{"formula": "rhombohedral AlLaO3", "sg": "R-3c, #167", "case": "magnesium-hydrogen pair (Mg_Al–H_i), charge 0, C1 symmetry, local vibrational mode: the 3rd highest of 4, a bend or wag of H across its bond to O", "xc": "r²SCAN", "remark": "may depend on the cell's size and k-points", "isotope shift of the harmonic wavenumber (D in place of the defect's H) [cm-1]": -324.6, "harmonic H/D wavenumber ratio (D in place of the defect's H)": 1.387}
{"formula": "4H-SiC", "case": "magnesium-vacancy pair (Mg_Si–V_C), 4H polytype, charge 0, Cs symmetry, local vibrational mode: the highest of 3, mostly of atoms other than the defect's Mg, in a phonon gap", "xc": "r²SCAN", "remark": "its lab check passed, but had no case like this", "isotope shift of the harmonic wavenumber (²⁶Mg in place of ²⁴Mg at the defect's Mg) [cm-1]": -1.0, "isotope shift of the harmonic wavenumber (¹³C in place of ¹²C at a C 2.10 Å from the defect's Mg) [cm-1]": -14.4}
{"formula": "GaN", "case": "boron-vacancy pair (B_Ga–V_Ga), charge -2, C1 symmetry, local vibrational mode: the 4th highest of 5 found about its light atoms, in a phonon gap", "xc": "r²SCAN", "remark": "its lab check passed, but had no case like this; the defect has a further local mode, which wasn't calculated", "isotope shift of the harmonic wavenumber (¹⁰B in place of ¹¹B at the defect's B) [cm-1]": 4.5}
{"formula": "ZnO", "case": "copper-silicon pair (Cu_Zn–Si_Zn), charge +1, C1 symmetry, local vibrational mode: the 6th highest of 6, mostly of atoms other than the defect's Si, in a phonon gap", "xc": "r²SCAN", "remark": "its lab check passed, but had no case like this", "isotope shift of the harmonic wavenumber (³⁰Si in place of ²⁸Si at the defect's Si) [cm-1]": -0.7}